DFT results

Compound & Symmetry & Method & Result \\
\hline
cubic Ca$_4$Ta$_6$O$_{19}$ & I23 & r²SCAN & powder d$_{eff}$ 1.73 pm/V; maximum second-order NLO coefficient d for co-polarized fundamental and SH waves 2.36 pm/V; refractive index n 2.023; Miller's ratio 0.058 pm/V \\
tetragonal MgCdGe$_2$As$_4$ & I$\bar{4}$ & r²SCAN & powder d$_{eff}$ 153 pm/V; maximum second-order NLO coefficient d for co-polarized fundamental and SH waves 210 pm/V; Miller's ratio 0.126 pm/V \\
TiP2S6 & Fdd2 & r²SCAN & powder d$_{eff}$ 27.7 pm/V; maximum second-order NLO coefficient d for co-polarized fundamental and SH waves 43.8 pm/V; Miller's ratio 0.297 pm/V \\
triclinic Ca$_2$La$_2$MgTi$_3$O$_{12}$ & P1 & r²SCAN & powder d$_{eff}$ 3.27 pm/V; maximum second-order NLO coefficient d for co-polarized fundamental and SH waves 6.41 pm/V; Miller's ratio 0.048 pm/V \\
cubic Y$_4$C$_3$ & I$\bar{4}$3d & r²SCAN & powder d$_{eff}$ 82.2 pm/V; maximum second-order NLO coefficient d for co-polarized fundamental and SH waves 112 pm/V; refractive index n 3.706; Miller's ratio 0.040 pm/V \\
hexagonal Er$_3$CuSiS$_7$ & P6$_3$ & r²SCAN & powder d$_{eff}$ 3.09 pm/V; maximum second-order NLO coefficient d for co-polarized fundamental and SH waves 6.92 pm/V; Miller's ratio 0.015 pm/V \\
Cu6TaVS8 & P-4m2 & r²SCAN & powder d$_{eff}$ 4.30 pm/V; maximum second-order NLO coefficient d for co-polarized fundamental and SH waves 5.88 pm/V; Miller's ratio 0.029 pm/V \\
monoclinic ZnGa$_2$Se$_2$S$_2$ & C2 & r²SCAN & powder d$_{eff}$ 20.5 pm/V; maximum second-order NLO coefficient d for co-polarized fundamental and SH waves 28.7 pm/V; Miller's ratio 0.154 pm/V \\
ZrSnGe2O7 & C2 & r²SCAN & powder d$_{eff}$ 3.34 pm/V; maximum second-order NLO coefficient d for co-polarized fundamental and SH waves 7.00 pm/V; Miller's ratio 0.101 pm/V \\
rhombohedral Ag$_3$TaSe$_3$S & R3m & r²SCAN & powder d$_{eff}$ 3.28 pm/V; maximum second-order NLO coefficient d for co-polarized fundamental and SH waves 4.25 pm/V; Miller's ratio 0.050 pm/V \\
monoclinic CsNdP$_4$O$_{12}$ & P2$_1$ & r²SCAN & powder d$_{eff}$ 0.20 pm/V; maximum second-order NLO coefficient d for co-polarized fundamental and SH waves 0.46 pm/V; Miller's ratio 0.067 pm/V \\
stillwellite-type PrGeBO$_5$ & P3$_1$ & r²SCAN & powder d$_{eff}$ 1.02 pm/V; maximum second-order NLO coefficient d for co-polarized fundamental and SH waves 1.48 pm/V; Miller's ratio 0.071 pm/V \\